We ran r²SCAN on the V_O-B_Si associate in low quartz (silica) (charge +1, C1 symmetry, local vibrational mode: the highest of 4, mainly a stretch of O-B) (remark: its lab check passed, but had no case like this) and found that its ¹¹B→¹⁰B isotope shift of the harmonic frequency for the defect's B atom is 35.0 cm-1 and its harmonic isotopic shift on replacing ¹⁶O with ¹⁸O at a site 1.36 Å from the defect's B is -25.0 cm-1.

When the V_Hf-Si_Hf associate in monoclinic hafnium oxide [P21/c, no. 14] (charge -4, C1 symmetry, local vibrational mode: the highest of 3) is calculated with r²SCAN (remark: its lab check passed, but had no case like this), the ²⁸Si→³⁰Si isotope shift of the harmonic frequency for the defect's Si atom is -13.8 cm-1 and the harmonic isotopic shift on replacing ¹⁶O with ¹⁸O at a site 1.58 Å from the defect's Si is -20.6 cm-1.

We ran r²SCAN on the H_i-C_i associate in c-silicon (charge 0, C1 symmetry, local vibrational mode: the 5th highest of 7) and found that its harmonic isotope shift ν(¹³C) − ν(¹²C) for substitution of the defect C atom is -19.6 cm-1.